Calculated properties

Task: estimate the MEAM (force field) result for Fe2CoNi9 in P4/mmm.
Answer: Hill-averaged shear modulus GH 92.83 GPa, Hill Young's modulus EH 239.1 GPa, stiffness matrix element C11 277.1 GPa, stiffness matrix element C12 143.6 GPa, stiffness matrix element C13 142.8 GPa and stiffness matrix element C33 279.2 GPa

Task: estimate the PET-OMat-S (machine-learned potential) result for Hf3Zr3VBi2 in P-62m.
Answer: Hill-averaged shear modulus GH 42.72 GPa, Hill Young's modulus EH 111.4 GPa, stiffness matrix element C11 148.5 GPa, stiffness matrix element C12 81.59 GPa, stiffness matrix element C13 68.05 GPa and stiffness matrix element C33 127.8 GPa

Q: What does MACE-MPA-0 (machine-learned potential) give for SmMnGa in P4/nmm?
A: The Hill-averaged shear modulus GH is 24.23 GPa, the Hill Young's modulus EH is 62.48 GPa, the stiffness matrix element C11 is 73.11 GPa, the stiffness matrix element C12 is 26.94 GPa, the stiffness matrix element C13 is 43.42 GPa and the stiffness matrix element C33 is 77.01 GPa.

Task: estimate the PET-OMat-S (machine-learned potential) result for HfV3Cd2C2 (hafnium vanadium cadmium carbide) in P3m1.
Answer: Hill-averaged shear modulus GH 63.98 GPa, Hill Young's modulus EH 162.9 GPa, stiffness matrix element C11 215.9 GPa, stiffness matrix element C12 63.01 GPa, stiffness matrix element C13 78.66 GPa and stiffness matrix element C33 202.8 GPa